| crystal | symmetry | system | method | result |
|---|---|---|---|---|
| perovskite SrIrO3 | #62 | (001) slab, 11.0 Å thick film | HSEsol+SOC | calculated minimum direct band gap 0.445 eV |
| Y6Rh4Zn5Au | Amm2 | - | PET-OMAD-S (machine-learned potential) | transverse elastic wave velocity in the polycrystal 2.107 km s⁻¹; Debye temperature (elastic) 260.0 K |
| Ag4AlGa3S8 | C2 | - | r²SCAN | conduction-band effective mass 0.20 mₑ |
| KCu3Se2 | C2/m | neutral Se vacancy (4-fold site), 36-atom cell | revPBE0 | calculated largest spacing between adjacent energy levels near the Fermi level 2.238 eV; calculated HOMO-LUMO energy gap ΔE_HL 2.238 eV |